At the PBEsol+U level, Eu2MgIrO6 (P21/c) shows a frequency of the most intense IR-active phonon of 439 cm⁻¹, a maximum IR mode intensity of 973 km/mol, a total IR intensity of 7937 km/mol and a highest polar longitudinal optical phonon frequency of 654 cm⁻¹.
At the r2SCAN+U and HSE06 level, MgV3O8 (C2/c) shows a frequency of the most intense IR-active phonon of 730 cm⁻¹, a maximum IR mode intensity of 2731 km/mol, a total IR intensity of 13698 km/mol and a highest polar longitudinal optical phonon frequency of 1062 cm⁻¹.
At the r2SCAN+U and HSE06 level, FeNbMoO6 (P42nm) shows a frequency of the most intense IR-active phonon of 493 cm⁻¹, a maximum IR mode intensity of 4282 km/mol, a total IR intensity of 17364 km/mol and a highest polar longitudinal optical phonon frequency of 829 cm⁻¹.
At the r2SCAN and HSE06 level, RbCr5S8 (C2/m) shows a frequency of the most intense IR-active phonon of 307 cm⁻¹, a maximum IR mode intensity of 903 km/mol, a total IR intensity of 4549 km/mol and a highest polar longitudinal optical phonon frequency of 396 cm⁻¹.
According to DFT (r2SCAN), MgZn2F6 (P42/mnm) has a frequency of the most intense IR-active phonon of 428 cm⁻¹, a maximum IR mode intensity of 605 km/mol, a total IR intensity of 2170 km/mol and a highest polar longitudinal optical phonon frequency of 554 cm⁻¹.
At the r2SCAN+U and HSE06 level, Ba3Fe2Ge4O14 (C2) shows a frequency of the most intense IR-active phonon of 616 cm⁻¹, a maximum IR mode intensity of 1957 km/mol, a total IR intensity of 15751 km/mol and a highest polar longitudinal optical phonon frequency of 857 cm⁻¹.
According to DFT (r2SCAN), Na2Li(NH2)3 (P42/m) has a frequency of the most intense IR-active phonon of 178 cm⁻¹, a maximum IR mode intensity of 289 km/mol, a total IR intensity of 2613 km/mol and a highest polar longitudinal optical phonon frequency of 3499 cm⁻¹.
At the DFT (r2SCAN) level, GaVO4 (Pnc2) shows a frequency of the most intense IR-active phonon of 475 cm⁻¹, a maximum IR mode intensity of 1573 km/mol, a total IR intensity of 8700 km/mol and a highest polar longitudinal optical phonon frequency of 873 cm⁻¹.